Compound	Space group	System	Theory	Calculated energy gap [eV]
Sr2IrZnC	P4/mmm	on the lattice of Sr2IrAuC	HSE	0.00